Simulation summary

formula	space group	system	functional	remark	result
an adlayer of atomic H on Si-terminated C49-TiSi2(021) (axes a < c < b)	-	1.36 nm² cell	optB88-vdW//rev-vdW-DF2	not checked against measurements; lies above a mixture of thinner and denser layers in rev-vdW-DF2	average formation energy per adsorbate at a coverage of 7.4 nm⁻², relative to gas-phase H2 -0.22 eV
the gas-phase dissociation ZrCl4(PH3) → ZrCl3(PH3) + Cl	-	-	B2GP-PLYP-D3(BJ)//ωB97X-D3(BJ)	not checked against measurements	BDE(0 K) 4.77 eV
butanal adsorbed on hydroxylated anatase TiO2(001), with 4.7 terminal OH per nm²	-	molecular adsorbate, areal density 0.78 nm⁻²	RPBE-D3//r2SCAN+rVV10	not checked against measurements; the real surface's reconstruction is left out; at best metastable, as a reacted form is lower in r2SCAN+rVV10; a bond of the surface opens	E_ads (negative for stable adsorption) -0.50 eV
gas-phase reaction Pb(OtBu)2 → Pb(OH)(OtBu) + Me2C=CH2	-	-	ωB97M-V//PBE0-D3(BJ)	not checked against measurements	molar enthalpy of reaction, Δ_rH_m, at 298 K 59.2 kJ/mol; reaction Gibbs free energy at 298 K and 1 bar 3 kJ/mol; reaction Gibbs free energy at 500 K and 1 bar -37 kJ/mol; reaction Gibbs free energy at 700 K and 1 bar -77 kJ/mol
GaN	P6_3mc, #186	substitutional Sn on the N site at the (10-10) IDB*, defect charge of -1	r2SCAN	not checked against measurements	ΔE_seg (site adjacent to the fault plane, nearest position, negative = segregation favored) 0.160 eV; segregation energy at the lowest-energy site near the fault (negative = bound) -0.016 eV
CH3C(C)CH3* → CH3C(C)CH2* + H* on the Si-terminated TaSi2(10-12) surface	-	-	rev-vdW-DF2	this method missed its lab check	activation barrier relative to the adsorbed reactant 0.82 eV
monoclinic HfO2	P2_1/c, #14	interstitial Hf, charge 0, atom: O with 4 Hf at 2.10 to 2.19 Å, 2.1 Å from the defect	r2SCAN ΔSCF	such values missed their lab check	O 1s BE shift referenced to the same crystallographic site in the pristine host 0.42 eV; O 1s core-level binding energy shift relative to the average over O sites in the perfect crystal 0.18 eV; O 1s BE shift due to initial-state effects, relative to the same lattice site in the pristine bulk 0.56 eV; final-state relaxation contribution to the O 1s BE shift from the perfect-lattice value at the same site -0.14 eV
vacancy-compensated Ni-doped ZrO2 (monoclinic, P21/c) with 9.38% Ni on cation sites and 4.69% vacancies on O sites	-	zero external stress, random alloy modelled by one Zr29Ni3O61 SQS	PBEsol	not checked against measurements	smallest pseudocubic lattice constant 5.132 Å; intermediate pseudocubic lattice parameter 5.165 Å; longest pseudocubic lattice parameter 5.295 Å